According to r2SCAN, a CoPdZn₂(110) slab (P4/mmm) (thickness t = 6.2 Å) has a surface energy γ of 1.3 J/m^2.

According to LDA, CuMoO4 (Cmcm) has a highest spin moment of any atom of 0.612 μ_B.

According to PBEsol, Cu substituting for Pd (CuPd) (next to 4 Fe and 8 Ni) in MnFePd₂Ni₄ (P4/mmm) (+0.5% equibiaxial strain parallel to (001), Cu doping level 25%) has a N(E) within ~0.4 eV of E_F of 0.800 states/eV per atom, a total magnetization of the cell of 18.51 μ_B and a highest spin moment of any atom of 3.488 μ_B.

According to DD-r2SCANH, Zr3Ge3N8 (Imm2) has a calculated largest gap near E_F of 1.896 eV and a calculated gap between the highest occupied and lowest unoccupied levels of 1.896 eV.